When hexagonal Mg3In5Ga3 in P-62m is calculated with r²SCAN, the CIE 1976 lightness is 95, the a* (CIELAB colour) is 0.00, the CIELAB b* is 2 and the C* (CIELAB color) is 2.

When orthorhombic Ba2Mg5Ag4 in Fmmm is calculated with r²SCAN, the CIE 1976 lightness is 86, the a* (CIELAB colour) is 1, the CIELAB b* is 3 and the C* (CIELAB color) is 3.

We ran r2SCAN+rVV10 on La5As4Se in Immm and found that its CIE 1976 lightness is 63, its a* (CIELAB colour) is 2, its CIELAB b* is 2 and its C* (CIELAB color) is 2.

We ran r²SCAN on Nb2Ru3Ir3 in Pmmm and found that its CIE 1976 lightness is 82, its a* (CIELAB colour) is 0.00, its CIELAB b* is -6 and its C* (CIELAB color) is 6.